First-principles data

Compound, Space group, Theory, Bulk modulus [GPa]
LiVRhTl, F-43m, vdW-DF-C09, 142
orthorhombic ordered HgSe0.125Te0.875, "Pmm2, No. 25", DFT-r2SCAN, 41
tetragonal Sc2FeGa4Ge2, "I4/mmm, No. 139", DFT-r2SCAN, 98
Ag2ZnGeS4, I-42m, PET-OMAD-S (machine-learned potential), 67